{"compound": "In2GaSb3", "space_group": "Imm2", "system": "+3.6% uniaxial strain along [100]", "method": "PBEsol", "lowest zone-center optical phonon frequency (negative if imaginary) [cm-1]": 40.29}